Computed values

compound	symmetry	functional	result
orthorhombic magnesium diselenite (MgSe2O5)	Pbcn, orthorhombic	r²SCAN	optical dielectric constant 3.47; lowest zone-center optical phonon frequency 58 cm-1; ω_max(Γ) with LO–TO splitting 911 cm-1
rhombohedral MgInGaO4(11-23)	R3m, rhombohedral	r²SCAN	specific surface energy 1.6 J m-2